First-principles data

crystal, symmetry, method, result
CaMgCu2As2, "R-3m, rhombohedral", DFT (r2SCAN), average volume per atom 18.8 Å3/atom
Pt13Cu19, Fm-3m, DFT (r2SCAN), net spin moment 0.00 μB/atom